Task: estimate the r2SCAN+rVV10 result for RbPt2Te3 in R-3m.
Answer: modulus of elasticity in shear 15.6 GPa, Young's modulus 39.7 GPa, Poisson's coefficient ν 0.27, density ρ 7.75 g cm⁻³, K 24.2 GPa and elastic anisotropy index Aᵁ 1.7

Experimentally, PbLu2S4 (phase not stated) has a density of 6.964 g/cm³ (orthorhombic, X-ray density).
Q: What does r2SCAN give for PbLu2S4 in Pnma?
A: The modulus of elasticity in shear is 34.0 GPa, the Young's modulus is 86.9 GPa, the Poisson's coefficient ν is 0.28, the density ρ is 6.91 g cm⁻³, the K is 63.3 GPa and the elastic anisotropy index Aᵁ is 0.24.

When FeSbSe (P21/c) is measured, the density is 7.65 g/cm³ (arsenopyrite type, 298 K, X-ray density).
Task: estimate the r2SCAN result for FeSbSe in P21/c.
Answer: modulus of elasticity in shear 93.7 GPa, Young's modulus 222 GPa, Poisson's coefficient ν 0.18, density ρ 7.90 g cm⁻³, K 117 GPa and elastic anisotropy index Aᵁ 0.24

Task: estimate the r2SCAN result for Al2Fe2YB in P4/mmm.
Answer: modulus of elasticity in shear 87.8 GPa, Young's modulus 207 GPa, Poisson's coefficient ν 0.18, density ρ 5.01 g cm⁻³, K 108 GPa and elastic anisotropy index Aᵁ 0.16